antiparallel bilayer of H-WTe2 on H-MoTe2 in AbA BaB stacking, site letters run upward, cations lowercase and anions uppercase, layers constrained to equal in-plane lattice constants / r²SCAN+rVV10 (remark: not checked against measurements) / computed band gap: 1.0 eV
alpha-quartz SiO2, C_i defect, defect charge -1, electron spin 1/2, point symmetry ~C1 / r²SCAN on HSE06 geometries / net spin on all the C atoms: 0.61 electrons / net spin on all the O atoms: 0.30 electrons / net spin on all the Si atoms: 0.08 electrons
diamond cubic Si [Fd-3m], Au on Si's site next to interstitial C, charge 0, spin 3/2, about Cs symmetry, nucleus: Si with 4 Si at 2.32 to 2.36 Å, 3.31 Å from the atom with the most spin, mean of 2 alike / r²SCAN on HSE06 geometries (remark: a state with opposed spins is lower; the ground state is unsure) / net spin on the atom (in its Voronoi cell): 0.054 electrons
isolated K⁰–Pt⁰ atom pair, lowest state found, φ defined by V(r) = (Z_1Z_2e²/4πε_0r)φ(r) / scalar-relativistic r²SCAN (remark: not checked against measurements; lacks spin-orbit coupling, which matters here) / screening function (1 Å apart): 0.00677 / screening function (1.1 Å apart): 0.00468 / screening function (1.2 Å apart): 0.00322 / screening function (1.3 Å apart): 0.00217 / screening function (1.4 Å apart): 0.00143 / screening function (1.5 Å apart): 0.000899
adlayer of chd on Al-terminated RuAl(100), 1.07 nm² cell, chd: 1,3-cyclohexadiene / rev-vdW-DF2 (remark: not checked against measurements; at best metastable in rev-vdW-DF2; a forced packing, past saturation) / mean adsorption energy per adsorbate (negative if bound) (4.7 per nm²): 0.03 eV
H-transfer step from adsorbed NH3 to the W(110) surface, NH3* → NH2* + H* / harmonic transition-state theory on r²SCAN+rVV10//rev-vdW-DF2 (remark: the same calculation in rev-vdW-DF2 missed its lab check on barriers) / log10 of the forward rate constant in s⁻¹ (200 °C): 4.9 / log10 of the forward rate constant in s⁻¹ (300 °C): 6.1 / log10 of the forward rate constant in s⁻¹ (400 °C): 7.0 / log10 of the backward rate constant in s⁻¹ (300 °C, per site at unit coverages): -2.7 / log10 of the reaction probability per collision from the gas (300 °C): 0.0
InGaZnO4 [P2/m], Sb_Ga defect, Ga and Zn ordered in rows, charge +1, spin 1/2, about Cs symmetry, nucleus: Ga with 5 O at 1.85 to 2.24 Å, 3.43 Å from the atom with the most spin, mean of 2 alike / r²SCAN on HSE06 geometries (remark: this charge is never the stable one) / net spin on the atom (in its Voronoi cell): 0.015 electrons
hydroxylated wurtzite ZnO(0001), with 5.6 bridging OH per nm², surface Zn atom (bonded to 3 O, and to C of the adsorbate; 1.1 Å below the adsorbate-free surface's top heavy atom) beside reacted GaMe3 (split into C2H6Ga (on O) and CH3 (on Zn)), coverage 0.92 per nm² / r²SCAN ΔSCF on r²SCAN+rVV10 geometries (remark: its lab check passed, but had no case like this; the slab has an unscreened polarization field; the slab's own field lowers the top's lines by roughly 0.2 eV against the substrate's; its calibration, in a metal, may not carry over; other products may be lower) / core-level Zn 2p3/2 binding energy (from the vacuum level of the adsorbate-free surface, calibrated to one measured line): 1023.78 eV
amorphous oxide with a metal composition of In:Ga:Zn = 3:1:2, Zn atom (neighbours O at 1.87, 1.91, 2.07 and 2.23 Å; H at 1.96 Å; nearest metal Zn at 2.88 Å; 1.96 Å from the defect) at an O vacancy holding two H (charge +1; as two H on metals; the missing O was bonded to 2 In, 1 Ga and 1 Zn; nearest metals In at 2.1 Å, In at 2.1 Å, Ga at 2.3 Å, Zn at 2.8 Å and Ga at 3.3 Å) / r2SCAN (remark: a learned potential made the glass; this form is never the stable one in HSE06) / net s spin on the atom (in its PAW sphere): -0.010 electrons / net p spin on the atom (in its PAW sphere): -0.004 electrons / net d spin on the atom (in its PAW sphere): 0.055 electrons
gas-phase reaction HfF(OMe)3 → Hf(OMe)3 + F / a collision-limit estimate on PBE0-D3(BJ) (remark: not checked against measurements) / log10 of an upper bound on the high-pressure rate constant in s⁻¹ (200 °C): -52.2 / log10 of an upper bound on the high-pressure rate constant in s⁻¹ (300 °C): -39.7 / log10 of an upper bound on the high-pressure rate constant in s⁻¹ (400 °C): -31.0
gas-phase dissociative electron attachment e⁻ + GeMe3(CF3) → GeMe3 + CF3⁻ / PBE0-D3(BJ)//ωB97X-D3(BJ) (remark: not checked against measurements) / thermochemical threshold energy at 0 K: 1.87 eV
HCOOH* → COOH* + H* on Ir(111) precovered with 11.6 F/nm², surface cell area 1.03 nm² / harmonic transition-state theory on optB88-vdW//rev-vdW-DF2 (remark: the same calculation in rev-vdW-DF2 missed its lab check on clean surfaces' barriers; any barrier to entering the layer is left out) / log10 of the reaction probability per collision from the gas (300 °C, if the layer doesn't block it): 0.0
Co at the Σ13 (510)[001] STGB in fcc Cu, 0.98 nm² per solute atom / RPBE (remark: the same calculation in r2SCAN missed its lab check) / segregation energy from a substitutional site in bulk Cu (negative if bound) (most stable site): 0.08 eV
lone W ad-atom directly on InP(110), with no layer in between / r²SCAN+rVV10 (remark: this method missed its lab check on barriers; the adatom is metastable, as it's lower once it enters or rearranges the surface; it may sink or react before it hops; it lies within the top layers, so is no ordinary adatom; assumes that the spin changes freely along the path) / hopping diffusion barrier in the easiest direction: 1.082 eV
clean Mo(110) surface, inhibitor layer of trimethoxy(propyl)silane (bound by Si(nPr)(OMe)3 → SiC5H13O2* + CH2O* + ½ H2), 1.54 nm² supercell / rev-vdW-DF2//r²SCAN+rVV10 (remark: r2SCAN+rVV10 missed its lab check on layers' densities and losses; the first product reacted further) / saturation coverage (until sites run out or further molecules gain over 1.5 eV less than the first): 2.0 molecules per nm²
a-Si3N4 with an areal density of 4.3 per nm² for NH2 and 4.3 per nm² for NH, (cyclopentadienyl)tris(dimethylamido)hafnium adsorbed on a full inhibitor layer of trichloro(propyl)silane (bound by Si(nPr)Cl3 + H* → SiC3H7Cl2* + HCl; 2.6 per nm²), less one molecule per cell,, 1.16 nm² supercell / transition-state theory on HSE06-D3(BJ)//r²SCAN+rVV10 (remark: not checked against measurements; one patch of a glass that a learned potential made; the slab has a lower form; with estimated vibrations) / log10 of the rate constant of molecular desorption in s⁻¹ (150 °C): 11.0 / log10 of the rate constant of molecular desorption in s⁻¹ (250 °C): 12.6
LuRu2Si2 [I4/mmm], r2SCAN-relaxed structure / r²SCAN with spin–orbit coupling + Boltzmann transport with a constant mean free path (remark: not checked against measurements) / transverse orbital magnetoresistance Δρ/ρ (averaged over three axes, with field times mean free path at 100 T nm): 0.36 % / transverse orbital magnetoresistance Δρ/ρ (averaged over three axes, with field times mean free path at 1000 T nm): 16 % / longitudinal orbital magnetoresistance Δρ/ρ (averaged over three axes, with field times mean free path at 100 T nm): 0.15 % / longitudinal orbital magnetoresistance Δρ/ρ (averaged over three axes, with field times mean free path at 1000 T nm): 7.5 %
amorphous Al2O3 surface at a coverage of 7.2 OH per nm², surface O atom (bonded to H and Al, and to Si of the adsorbate; 0.2 Å below the adsorbate-free surface's top heavy atom) beside intact adsorbed SiF4, areal coverage of 0.90 per square nanometer / PBEsol ΔSCF on r²SCAN+rVV10 geometries (remark: its lab check passed, but had no case like this; one small patch, and a learned potential made the glass; the surface is metastable, as it has a lower form; a bond of the surface opens) / core-level O 1s binding energy (from the vacuum level of the adsorbate-free surface, calibrated to one measured line): 539.32 eV / core-level O 1s binding-energy shift (relative to the substrate's own line): 3.27 eV
wurtzite AlN with compensating vacancies on 2.08% of the cation sites and compensating vacancies on 2.08% of the N sites, stress-free, Al47N47 cell / r²SCAN+rVV10 / density: 3.186 g/cm³ / effective polar phonon frequency (perpendicular to c): 668 cm-1 / effective polar phonon frequency (along c): 559 cm-1
m-ZrO2, La_Zr-H_i complex, charge 0, C1 symmetry, local vibrational mode: the highest of 2, mainly a stretch of O-H / RPBE at r²SCAN's lattice (remark: the structure may be metastable in r2SCAN; rough, as the stretch pulls hard on its neighbours) / harmonic wavenumber: 3239 cm-1
clean TiN(100) vs. amorphous Si3N4 (4.3 NH2/nm², 4.3 NH/nm²), initial uptake of bis(ethylcyclopentadienyl)ruthenium after the inhibitor trimethoxy(propyl)silane (100 Pa; a layer with a one-molecule gap in each cell wherever it stays), under 10 Pa of precursor / transition-state theory on optB88-vdW//r²SCAN+rVV10 (no better than guessing on published processes) (remark: r2SCAN+rVV10 missed its lab check on sticking probabilities; first steps on ideal surfaces, not a film's selectivity; one patch of a glass that a learned potential made; the limits are for a further step that takes 1 s or no time; the slab has a lower form; this approach missed its lab check on selectivity) / lower limit of log10 of the uptake rate on TiN(100) over that on Si3N4 (250 °C): 11.6 / lower limit of log10 of the uptake rate on TiN(100) over that on Si3N4 (350 °C): 9.8 / upper limit of log10 of the uptake rate on TiN(100) over that on Si3N4 (250 °C): 13.9 / upper limit of log10 of the uptake rate on TiN(100) over that on Si3N4 (350 °C): 11.8
one N atom replacing one O atom in amorphous In-Ga-Zn oxide (In:Ga:Zn atomic ratio 1:1:4), site: O, original bonds: O–Zn 1.90 Å, O–Zn 1.91 Å, O–In 2.07 Å / HSE06 (relaxed in HSE06) (remark: a learned potential made the glass; not checked against measurements, and a related check on crystals missed; the RPA puts such levels lower in energy; one site in one model; may include the glass's own relaxation; includes a lasting rearrangement of the glass) / transition level below conduction band (+1/-1): 1.00 eV
Si–N bond cleavage by aqueous NH2O⁻ in the silicon nitride cluster model Si(NH2)3-NHSiH3, explicit solvation by 3 further H2O, 1 mol dm⁻³ etchant, by an associative mechanism / LC-ωPBE-D3(BJ)/SMD//B3LYP-D4 (remark: this method missed its lab check) / Gibbs energy of the reactant complex relative to the separated reactants (25 °C): 16.6 kJ/mol / Gibbs energy of the first transition state relative to the separated reactants (Si-O forms, 25 °C): 49.1 kJ/mol / Gibbs energy of the first intermediate relative to the separated reactants (adduct, 25 °C): 30.4 kJ/mol / Gibbs energy of the second transition state relative to the separated reactants (H transfer, 25 °C): 61.0 kJ/mol / Gibbs energy of the second intermediate relative to the separated reactants (adduct, 25 °C): 62.9 kJ/mol / Gibbs energy of the product complex relative to the separated reactants (25 °C): 4.0 kJ/mol
amorphous Al2O3 between TiN(001) electrodes, Al atom (bonded to 4 O at 1.81 to 1.99 Å and 1 N at 1.93 Å; 2.0 Å into the amorphous Al2O3 from the electrode's outer plane) in a stack / r²SCAN ΔSCF (remark: atoms' shifts narrowly missed their lab check; one small model of the interface; the stack has a lower, rebuilt form; the oxide's binding energies are probably too high) / core-level Al 2p binding energy (from the Fermi level, calibrated to one measured line): 75.38 eV
GeAsSe [Pnna], interstitial N / r²SCAN+rVV10 / distance from the N atom to its nearest neighbour, As (charge +1): 1.88 Å / distance from the N atom to its nearest neighbour, As (charge 0): 1.84 Å / distance from the N atom to its nearest neighbour, Ge (charge -1): 1.88 Å
the reaction CH3C(CH)N* → CH3CN* + CH* on Ni(111) / harmonic transition-state theory on rev-vdW-DF2 (remark: this method missed its lab check on barriers) / log10 of the forward rate constant in s⁻¹ (200 °C): 3.8 / log10 of the forward rate constant in s⁻¹ (300 °C): 5.5 / log10 of the forward rate constant in s⁻¹ (400 °C): 6.7 / log10 of the backward rate constant in s⁻¹ (300 °C, per site at unit coverages): 3.6
the gas-phase reaction GaH2(OiPr) → GaH3 + Me2CO / ωB97M-V//PBE0-D3(BJ) (remark: not checked against measurements) / reaction enthalpy at 298 K: 110.7 kJ/mol / Gibbs energy of reaction at 298 K and 1 bar: 64 kJ/mol / Gibbs energy of reaction at 500 K and 1 bar: 33 kJ/mol / Gibbs energy of reaction at 700 K and 1 bar: 2 kJ/mol
the gas-phase dissociation Ta(NtBu)F2 → Ta(NtBu)F + F / PBE0-D3(BJ)//ωB97X-D3(BJ) (remark: not checked against measurements) / bond dissociation energy at 0 K: 6.54 eV
antipolar orthorhombic (Pbca) ZrO2 with Co on 6.25% of the cation sites and compensating vacancies on 3.12% of the O sites, stress-free, one quasi-random Zr30Co2O62 cell / HSE06 on r²SCAN+rVV10 geometries (remark: not checked against measurements) / highest filled level relative to the polar Pca21 phase's (aligned at the anions): -0.12 eV / lowest empty level relative to the polar Pca21 phase's (aligned at the anions): -0.07 eV
amorphous HfO2 surface at a coverage of 6.7 OH per nm², Cl atom (bonded to Zr, and to Hf of the surface; Cl-Zr 2.66 Å, Cl-surface Hf 2.68 Å) of intact adsorbed ZrCl4, areal coverage of 0.84 per square nanometer / HSE06 ΔSCF on r²SCAN+rVV10 geometries (remark: its lab check passed, but had no case like this; one small patch, and a learned potential made the glass; a bond of the surface opens) / core-level Cl 2p3/2 binding energy (from the vacuum level of the adsorbate-free surface, calibrated to one measured line): 203.07 eV
inward diffusion of H at the ferromagnetic Co(0001) surface, 2.1 H atoms per nm², from the lowest-energy adsorption site to the lowest-energy subsurface site at depth ≤ 2.15 Å / BEEF-vdW on rescaled rev-vdW-DF2 geometries / overall barrier (without zero-point energy): 0.96 eV
extra Al atom in organosilicate glass (SiCOH) with one methyl group to three Si, most stable site in each amorphous cell, cell-averaged / HSE06 on r²SCAN geometries (remark: not checked against measurements; the glass is a bond-switching model) / transition level above valence band (+2/+1): 1.31 eV / transition level above valence band (+1/0): 5.23 eV